{"formula": "trigonal GaInAs2", "sg": "P3m1, #156", "case": "(0001) plane strained biaxially by -1.5%", "xc": "LDA", "volume [Å³/atom]": 24.2}
{"formula": "zinc-blende InAs", "sg": "F-43m, #216", "case": "(111) plane strained biaxially by +1.2%", "xc": "GFN1-xTB (tight binding)", "minimum optical phonon frequency ω_min at the Γ point (imaginary modes negative) [cm^-1]": 222.5}
{"formula": "monoclinic PtHfS2Se2", "sg": "Pm, #6", "case": "+6.75% [010]/[100] shear strain", "xc": "r²SCAN+rVV10", "minimum optical phonon frequency ω_min at the Γ point (imaginary modes negative) [cm^-1]": 67.43}
{"formula": "cubic Al2Y", "sg": "Fd-3m, #227", "xc": "PET-OMat-S (machine-learned potential)", "remark": "without LO-TO splitting", "highest-frequency Γ mode without LO–TO splitting [cm^-1]": 383}
{"formula": "cubic AuCa2As", "sg": "Fm-3m, #225", "case": "(110) plane strained biaxially by -3%", "xc": "PBEsol", "strain energy Es [meV per atom]": 16.32, "⟨σ∥⟩ (tension positive) [GPa]": -4.002}
{"formula": "shandite-type Sn2Co3S2", "case": "non-spin-polarized", "xc": "rSCAN", "remark": "doubtful: it includes the strain energy of another functional's geometry", "energy difference ΔE relative to the calculation started from ferromagnetic (FM) order [meV per Co atom]": -22.05}
{"formula": "trigonal NiPt2Co", "sg": "P3m1, #156", "xc": "LDA", "magnetic moment per atom [μB per atom]": 0.79}
{"formula": "Cs2SnCdI6", "sg": "P4/m", "case": "+1.5% biaxial strain in the (100) plane, other dimensions held", "xc": "HSE06@PBE", "calculated direct gap Eg,dir [eV]": 2.107}